Calculated properties

Within PBEsol+DMFT, WFe$_2$Ni [P4/mmm] ((001) in-plane biaxial strain of -1.6%) is found to have a largest long-lived d-shell local moment in the paramagnetic state of 0.525 μ_B, a largest unscreened (instantaneous) d-shell local moment of 1.820 μ_B and a mass enhancement m*/m of 1.716.
Within SCAN0, Cu$_2$CoI$_4$ [Fmm2] is found to have a magnetic moment of 0.00 Bohr magnetons per atom.
Ba$_2$SBr$_2$ [R$\bar{3}$m] was studied in r²SCAN+rVV10, where its bulk modulus equals 19 GPa.
As measured, unstrained NiAs (niccolite, P63/mmc) has a band gap of 0 eV (metallic, no gap). niccolite (NiAs) ((0001) in-plane biaxial strain of +1.5%) was studied in DFT-LDA, where its theoretical E$_g$ equals 0.00 eV.
Within r²SCAN0, CsBr3 [R-3m] is found to have a theoretical direct band gap of 4.646 eV.
Zr$_4$VGe$_3$ [I4/mcm] was studied in r²SCAN+SOC (remark: doubtful: it includes the strain energy of another functional's geometry), where its ΔH$_f$ equals -0.77 eV/atom.
Experiment gives MgGeO3 (phase not stated) a formation enthalpy of -1208.3 kJ/mol (298 K). MgGeO$_3$ [P2$_1$/m] was studied in vdW-DF-cx (remark: doubtful: it includes the strain energy of another functional's geometry), where its ΔH$_f$ equals -2.11 eV/atom.
Within r2SCAN meta-GGA, Ca$_3$YNP$_2$ [Immm] is found to have a lattice constant a of 4.564 Å, a unit-cell edge length b of 4.596 Å, a unit cell dimension c of 14.87 Å, a ρ of 3.036 g/cm^3, a mean NN distance of 2.535 Å and a minimum first-shell distance around N of 2.282 Å.
La$_2$HfRh$_4$Ge$_3$ [P$\bar{4}$m2] ((100)-plane biaxial strain: +2%, cell clamped out of plane) was studied in r2SCAN meta-GGA, where its near-Fermi-level density of states (DOS, window half-width ≈ 0.2 eV) equals 0.515 states/eV per atom, its energy difference ΔE with respect to the unstrained lattice equals 13.31 meV per atom and its mean in-plane stress σ$_∥$ (positive = tensile) equals 5.370 GPa.
BaMgAgGa [R3m] (3 GPa) was studied in PBEsol+D3(BJ)+SOC, where its near-Fermi-level density of states (DOS, window half-width ≈ 0.2 eV) equals 0.627 states/eV per atom and its Fermi velocity averaged over the Fermi surface equals 3.573 10⁵ m/s.
Within HSE06 hybrid DFT, Ni$_2$GeSi [P4/nmm] ((001) in-plane biaxial strain of +3%) is found to have a near-Fermi-level density of states (DOS, window half-width ≈ 0.2 eV) of 0.246 states/eV per atom.
Within HSE06 hybrid DFT, Hf2Fe2RhPdAl2 [P-4m2] is found to have a magnetic moment of 0.12 Bohr magnetons per atom.
CaMgO2 [Pmmn] was studied in r2SCAN meta-GGA, where its hole effective mass (harmonic mean over directions) equals 0.944 mₑ.
Sr$_2$LuBiO$_6$ [C2/m] was studied in r2SCAN meta-GGA, where its volume per atom equals 14.7 Å^3/atom.
PbVF$_6$ [R$\bar{3}$m] was studied in r2SCAN meta-GGA, where its magnetic moment equals 0.12 Bohr magnetons per atom.
Within HSE06 hybrid DFT, double perovskite Sr$_2$AlTaO$_6$ ((110) in-plane biaxial strain of +0.5%) is found to have a theoretical E$_g$ of 4.75 eV.
Ag2ZnSiS4 [Pc] (at 3 GPa) was studied in GLLB-SC, where its hole effective mass (harmonic mean over directions) equals 0.886 mₑ.
Cd$_5$Se$_3$Te$_2$ [R$\bar{3}$m] was studied in MS2 (remark: doubtful: it includes the strain energy of another functional's geometry), where its ΔH$_f$ equals -0.38 eV/atom.
CaGe$_2$S$_3$ [I4/mmm] was studied in GGA-PBEsol (remark: without LO-TO splitting), where its highest optical phonon frequency at Γ equals 294 cm^-1.
EuMgBi$_2$ [I4/mmm] was studied in WC, where its maximum site-projected spin moment equals 6.750 μ_B.
Within Stillinger-Weber (force field), Hg2Zn3Se4Te [Imm2] is found to have a lowest ω$_{opt}$(Γ) (< 0 if imaginary) of 39.93 cm^-1.
Ga$_2$SeTe$_2$ [Imm2] (+1.5% [100] uniaxial strain) was studied in r2SCAN meta-GGA, where its volume per atom equals 30.5 Å^3/atom.
BaOsF$_6$ [R$\bar{3}$] was studied in HISS, where its maximum site-projected spin moment equals 1.274 μ_B.
Within PET-MAD-S 1.6 (machine-learned potential), KScSeTe [R3m] (remark: without LO-TO splitting) is found to have a highest optical phonon frequency at Γ of 271 cm^-1.
Sn2As2Se5 [P-3m1] was studied in rev-vdW-DF2, where its VRH shear modulus G equals 27.79 GPa, its Young's modulus (Voigt–Reuss–Hill average) equals 69.04 GPa, its C$_{11}$ equals 93.74 GPa, its C$_{12}$ equals 28.42 GPa, its C$_{13}$ equals 30.24 GPa and its C$_{33}$ equals 51.87 GPa.
Within vdW-DF-cx, CdHg3Ge2Si2P8 [C2] is found to have a near-Fermi-level density of states (DOS, window half-width ≈ 0.4 eV) of 0.196 states/eV per atom.
TiRuRhTl [F$\bar{4}$3m] was studied in PET-OMat-S (machine-learned potential), where its ΔH$_f$ equals -0.23 eV/atom.
Within OFR2, Sc$_2$Ti$_2$O$_7$ [Fd$\bar{3}$m] (4 GPa) is found to have a theoretical direct band gap of 2.412 eV.
NbS2 [P63mc] was studied in rev-vdW-DF2, where its near-Fermi-level density of states (DOS, window half-width ≈ 0.2 eV) equals 0.590 states/eV per atom.
K2Au4AsP [P1] was studied in vdW-DF-cx (remark: doubtful: it includes the strain energy of another functional's geometry), where its energy relative to the I$\bar{4}$ ordering equals 1.825 meV per atom.
Within r2SCAN meta-GGA, Ir$_7$Al$_3$ [C2/m] ((010) in-plane biaxial strain of +2%) (remark: doubtful: two programs disagree under PBEsol) is found to have a mean in-plane stress σ$_∥$ (positive = tensile) of 7.268 GPa.
Within rev-vdW-DF2, SbOI$_3$ [C2/m] is found to have a volume per atom of 31.6 Å^3/atom.